First-principles data

compound & space group & case & functional & remark & result & observed \\
\hline
Zn7Al & P-6m2 & neutral Zn vacancy (site 2 of 3), 48-atom cell & PBEsol & - & D(E) averaged from about 0.4 eV below to about 0.4 eV above E$_F$ 0.244 states/eV per atom & - \\
hexagonal CaRh$_6$Ge$_3$Sb & P$\bar{6}$m2, no. 187 & - & mBEEF & - & D(E) averaged from about 0.4 eV below to about 0.4 eV above E$_F$ 0.382 states/eV per atom & - \\
tetragonal La$_2$TiIr$_4$Ge$_3$ & P$\bar{4}$m2, no. 115 & - & TASK & doubtful: the average over energy may be far from the value at the Fermi level itself, and can even change the other way & D(E) averaged from about 0.4 eV below to about 0.4 eV above E$_F$ 0.576 states/eV per atom & - \\
rhombohedral Sr$_2$IrNi & R3m, no. 160 & - & vdW-DF-C09 & - & D(E) averaged from about 0.4 eV below to about 0.4 eV above E$_F$ 1.160 states/eV per atom & - \\
tetragonal Hf$_4$AlP & I422, no. 97 & - & r²SCAN+SOC & - & D(E) averaged from about 0.4 eV below to about 0.4 eV above E$_F$ 0.420 states/eV per atom & - \\
trigonal manganese ditelluride & P$\bar{3}$m1, no. 164 & - & LDA & - & D(E) averaged from about 0.4 eV below to about 0.4 eV above E$_F$ 0.688 states/eV per atom; DOS spin polarization near E$_F$ -4.24 %; largest local spin magnetic moment μ$_{spin}$ 3.265 Bohr magnetons & MnTe2 (cubic, Pa-3): ordered moment = 5 μB (for Mn, 4.2 K) \\
cubic CoPtSi & F$\bar{4}$3m, no. 216 & neutral Co vacancy, calculated in a cell of 24 atoms & r²SCAN & - & D(E) averaged from about 0.4 eV below to about 0.4 eV above E$_F$ 0.533 states/eV per atom & - \\
trigonal Ta$_2$Sn$_3$S$_2$Se$_8$ & P3m1, no. 156 & neutral Se vacancy (site 6 of 8), calculated in a cell of 45 atoms & r²SCAN & - & D(E) averaged from about 0.4 eV below to about 0.4 eV above E$_F$ 0.307 states/eV per atom & - \\
tetragonal LaAuZn$_2$Ge & I4mm, no. 107 & Ag incorporated on the Au sublattice, 1 out of 5 & r²SCAN & - & D(E) averaged from about 0.4 eV below to about 0.4 eV above E$_F$ 0.361 states/eV per atom & - \\
monoclinic Zr$_2$TiVTe$_8$ & C2/m, no. 12 & - & rev-vdW-DF2 & - & D(E) averaged from about 0.4 eV below to about 0.4 eV above E$_F$ 0.524 states/eV per atom; DOS spin polarization near E$_F$ 31.25 %; largest local spin magnetic moment μ$_{spin}$ 1.400 Bohr magnetons & - \\
tetragonal Ag$_2$CuSbSe$_4$ & I$\bar{4}$2m, no. 121 & Mg incorporated on the Ag sublattice, 1 out of 8 & HSE06 & - & D(E) averaged from about 0.4 eV below to about 0.4 eV above E$_F$ 0.171 states/eV per atom & - \\
trigonal YRhZn & P31m, no. 157 & - & r²SCAN & - & D(E) averaged from about 0.4 eV below to about 0.4 eV above E$_F$ 0.486 states/eV per atom & - \\
tetragonal Sc$_4$FeRh$_3$ & I4/mmm, no. 139 & neutral Sc vacancy, calculated in a cell of 32 atoms & r²SCAN & doubtful: the cells may be in different spin or electronic states, so their differences needn't come from the stated change & D(E) averaged from about 0.4 eV below to about 0.4 eV above E$_F$ 0.516 states/eV per atom; DOS spin polarization near E$_F$ -27.38 %; total spin magnetic moment of the cell 5.733 Bohr magnetons; largest local spin magnetic moment μ$_{spin}$ 2.354 Bohr magnetons & - \\
triclinic Ta$_2$NbMo$_2$S$_{10}$ & P1, no. 1 & Sb incorporated on the S sublattice (site 5 of 10), 1 out of 20 & rev-vdW-DF2 & - & D(E) averaged from about 0.4 eV below to about 0.4 eV above E$_F$ 0.427 states/eV per atom & - \\
monoclinic TaNbNi$_2$Al$_4$ & Cm, no. 8 & Zr incorporated on the Ta sublattice, 1 out of 4 & r²SCAN+SOC & - & D(E) averaged from about 0.4 eV below to about 0.4 eV above E$_F$ 0.610 states/eV per atom & - \\
AuSb2F12 & P-1 & neutral H interstitial, 30-atom cell & LDA & doubtful: the average over energy may be far from the value at the Fermi level itself, and can even change the other way & D(E) averaged from about 0.4 eV below to about 0.4 eV above E$_F$ 0.241 states/eV per atom & - \\
monoclinic NbW$_2$SSe$_5$ & Cm, no. 8 & - & LDA & - & D(E) averaged from about 0.4 eV below to about 0.4 eV above E$_F$ 0.363 states/eV per atom & - \\
In9SnBi2 & P4/mmm & neutral In-on-Bi antisite, 24-atom cell & PBEsol & - & D(E) averaged from about 0.4 eV below to about 0.4 eV above E$_F$ 0.491 states/eV per atom & - \\
hexagonal MnFe & P$\bar{6}$m2, no. 187 & Mo incorporated on the Fe sublattice, 1 out of 18 & HSE06 & - & D(E) averaged from about 0.4 eV below to about 0.4 eV above E$_F$ 0.788 states/eV per atom & - \\
Nb2Se3 & - & sheet & r²SCAN & - & D(E) averaged from about 0.4 eV below to about 0.4 eV above E$_F$ 0.384 states/eV per atom & - \\
trigonal Y$_9$In$_3$N$_2$ & P$\bar{3}$m1, no. 164 & Sn incorporated on the In sublattice (site 2 of 2), 1 out of 6 & HSE06 & - & D(E) averaged from about 0.4 eV below to about 0.4 eV above E$_F$ 0.648 states/eV per atom & - \\
PdNiGe2 & P21/m & Ga substituting for Ge (8-fold site), 25% Ga & OFR2 & - & D(E) averaged from about 0.4 eV below to about 0.4 eV above E$_F$ 0.302 states/eV per atom & - \\
monoclinic PtTa$_2$Te$_5$Se & Cm, no. 8 & - & optPBE-vdW & - & D(E) averaged from about 0.4 eV below to about 0.4 eV above E$_F$ 0.250 states/eV per atom & - \\
tetragonal Mg$_2$MoPd$_9$ & P4/mmm, no. 123 & neutral Pd antisite on the Mo site, calculated in a cell of 48 atoms & HSE06 & - & D(E) averaged from about 0.4 eV below to about 0.4 eV above E$_F$ 0.579 states/eV per atom & - \\